Crystal  System  Theory  Remark  Result
bare Ru(0001)  band of the W-F stretch of F bonded to Ru and W (the higher in wavenumber of 2 such; one mode per cell) at the reacting site after the step WF6 → WF5* + F*, 1.0 nm² cell  DFT-PBEsol  not checked against measurements; the product may have lower forms  infrared band strength per cell for out-of-plane polarisation 0.0 km/mol
amorphous SiO2 with 4.1 OH per nm²  band of the Si-O stretch of O bonded to Mo and Si (mixed with the Si-O stretch of OH bonded to Si; 2 modes per cell) at the reacting site after the step O-H* + (O)2MoCl3* → (O)3MoCl2* + HCl (earlier: MoCl5 binds at O-H and loses Cl as HCl, then the grafted group loses Cl as HCl to another O-H), 1.5 nm² cell  r2SCAN+rVV10  not checked against measurements; one small patch, and a learned potential made the glass; the product may have lower forms  infrared band strength per cell for out-of-plane polarisation 24 km/mol
pristine Mo(110)  band of the in-plane vibration of H bonded to three Mo (mixed with the up-and-down vibration of H bonded to three Mo; the higher in wavenumber of 2 such; one mode per cell) at the reacting site after the step NMe2* → MeN=CH2* + H* (earlier: NMe2 is adsorbed alone), 1.1 nm² cell  r2SCAN+rVV10  not checked against measurements; the product may have lower forms  infrared band strength per cell for out-of-plane polarisation 0.2 km/mol
amorphous InGaZnO4 with 6.9 OH per nm²  band of the O-H stretch of hydrogen-bonded OH bonded to two Zn (one mode per cell) at the reacting site after the step O-H* + Si(OEt)4 → O-Si(OEt)3* + EtOH, 1.2 nm² cell  DFT-PBEsol  not checked against measurements; one small patch, and a learned potential made the glass; the product may have lower forms  infrared band strength per cell for out-of-plane polarisation 120 km/mol
HfO$_{2}$($\bar{1}$11) (monoclinic, hydroxylated, terminal OH 2.3/nm², bridging OH 2.3/nm²)  band of the Mo-O stretch of O bonded to two Hf and Mo (mixed with the symmetric Hf-O stretch of O bonded to two Hf and Mo; one mode per cell) at the reacting site before the step O-MoF5* + H2O → O-MoF4(OH)* + HF (earlier: MoF6 binds at O-H and loses F as HF), 1.3 nm² cell  r2SCAN+rVV10  not checked against measurements; other bonds also changed, which the equation doesn't show  infrared band strength per cell for out-of-plane polarisation 88 km/mol
otherwise H-passivated Si(001)-(2×1) surface  band of the Si-B stretch of BH2 bonded to two Si (one mode per cell) at the reacting site after the step BH3(g) → BH2* + H* (at neighbouring atoms of two dimers in one row (bare Si and bare Si)), 2.4 nm² cell  DFT-PBEsol  not checked against measurements; the product may have lower forms; rough, from few k-points  in-plane infrared intensity I$_{x}$ + I$_{y}$ per cell 6.6 km/mol
(0001)-oriented β-Si$_{3}$N$_{4}$ with 6.0 NH$_{2}$ and 6.0 NH surface species per nm²  band of the antisymmetric N-H stretch of NH2 bonded to Hf (3 modes per cell) at the reacting site before the step N-H* + N-Hf(NH2)3* → (N)2Hf(NH2)2* + NH3 (earlier: HfCl4 binds at N-H and loses Cl as HCl, then NH3 replaces the grafted group's Cl with NH2, releasing HCl (three times)), 1.5 nm² cell  DFT-PBEsol  not checked against measurements; rough, from few k-points  in-plane infrared intensity I$_{x}$ + I$_{y}$ per cell 2.6 km/mol